{"formula": "monoclinic HfO2", "sg": "P21/c", "case": "interstitial Hf, net spin 0 μB at charge +4 and 1 μB at charge +3", "xc": "r2SCAN", "remark": "the host also self-traps holes; such barriers missed their lab check, and real ones can be far lower", "classical capture barrier from the configuration-coordinate curves (hole capture at charge +3) [eV]": 0.98, "Marcus capture barrier (hole capture at charge +3) [eV]": 0.89}